Calculations on a NaCl-type MgO–ZnO superlattice with (111) orientation (alternating layers 3 and 1 cation planes thick, mechanically free) with r2SCAN+rVV10 (remark: not checked against measurements) yield an energy relative to 0.75 rock-salt MgO + 0.25 wurtzite ZnO of 38.0 meV per formula unit.